{"compound": "a C vacancy near the interface of SiO2 on 4H-SiC(1-100)", "system": "5.6 Å into the 4H-SiC from interface 1, at a site bonded to 4 Si", "method": "TASK", "remark": "one site in one model; the same calculation in HSE06 missed its lab check", "+2/+1 trap level above the valence band edge of 4H-SiC [eV]": 1.30, "+1/0 trap level above the valence band edge of 4H-SiC [eV]": 1.46}
{"compound": "interstitial H near the interface of Al2O3 on 4H-SiC(0001)", "system": "4.9 Å into the amorphous Al2O3 from interface 1, the Si face, (0001), of 4H-SiC against Al2O3, bonded to 1 O at charge +1, bonded to 2 Al at charge -1", "method": "DFT-r2SCAN", "remark": "one site in one model; a metastable level in HSE06; its depth differs with its charge; the same calculation in HSE06 missed its lab check", "0/-1 trap level above the valence band edge of 4H-SiC [eV]": 0.03}